DFT results

r²SCAN gives Pt incorporated on the Li sublattice (Pt_Li) in Li2Na2O4Ru in C2/m, #12 (site fraction 1/6) (remark: not the ground state) a cell parameter a of 10.89 Å, a lattice parameter b of 3.142 Å, a lattice parameter c of 7.645 Å, a mean distance between the dopant and its 4 nearest neighbours of 2.301 Å and a change in average atomic volume of 3.328 %.
r²SCAN gives Al3Cu2Ir2Ru3 in P-1, #2 a cell parameter a of 2.966 Å, a lattice parameter b of 6.629 Å and a lattice parameter c of 6.644 Å.
PBEsol gives copper(II) sulfate in P-42c, #112 a cell parameter a of 4.695 Å, a lattice parameter c of 7.171 Å, a ρ of 3.354 g/cc, a nearest-neighbor distance averaged over all atoms of 1.570 Å and a minimum distance between any two atoms of 1.492 Å. In the lab, CuSO4 (chalcocyanite, Pnma) shows a density of 3.902 g/cm³ (synthetic, from X-ray cell).
r²SCAN predicts that HfN2Sc in P4/mmm, #123 has a cell parameter a of 3.189 Å and a lattice parameter c of 4.490 Å.
r²SCAN gives Mn2Pt2Ni7 in C2/m a cell parameter a of 8.152 Å, a lattice parameter b of 3.648 Å, a lattice parameter c of 9.315 Å, a ρ of 11.32 g/cc, a nearest-neighbor distance averaged over all atoms of 2.498 Å and a conventional-cell β of 105.3 degrees.
r²SCAN gives Ge substituting for Ga (6-fold site) in Ga2O3 in P63/mmc (1 in 16) a cell parameter a of 3.161 Å, a lattice parameter c of 12.01 Å, a mean distance between the dopant and its 6 nearest neighbours of 1.997 Å and a change in average atomic volume of 1.200 %.
r²SCAN gives Hf incorporated on the Sr sublattice (Hf_Sr) (next to 8 Ag and 4 Zn) in Ag3Sr2Zn in Fmmm, #69 (site fraction 1/12) a cell parameter a of 8.075 Å, a lattice parameter b of 9.333 Å, a lattice parameter c of 16.19 Å, a mean distance between the dopant and its 12 nearest neighbours of 3.119 Å and a change in average atomic volume of -3.535 %.
r²SCAN predicts that Ge substituting for Si in Sc3SiC in Pm-3m (1 in 8) has a cell parameter a of 4.420 Å, a mean distance between the dopant and its 12 nearest neighbours of 3.142 Å and a change in average atomic volume of 0.125 %.
r²SCAN predicts that S incorporated on the O sublattice (S_O) (4-fold site) in La2Ni2O5 in C2/c, #15 (site fraction 1/20) has a cell parameter a of 7.884 Å, a lattice parameter b of 7.795 Å, a lattice parameter c of 7.719 Å, a mean distance between the dopant and its 2 nearest neighbours of 2.161 Å and a change in average atomic volume of 4.189 %.
r²SCAN gives Au incorporated on the Ir sublattice (Au_Ir) in Hf5Ir3 in P63/mcm, #193 (16.7% Au doping) a cell parameter a of 8.005 Å, a lattice parameter c of 5.485 Å, a mean distance between the dopant and its 11 nearest neighbours of 2.958 Å and a change in average atomic volume of 1.359 %.
r²SCAN gives CaPd3S4 in Pm-3n, #223 a cell parameter a of 6.662 Å.
r2SCAN+rVV10 predicts that Sb incorporated on the P sublattice (Sb_P) in chromium thiophosphate in C2/m, #12 (site fraction 1/6) has a cell parameter a of 11.04 Å, a lattice parameter b of 7.281 Å, a lattice parameter c of 6.167 Å, a mean distance between the dopant and its 4 nearest neighbours of 2.348 Å and a change in average atomic volume of 1.972 %.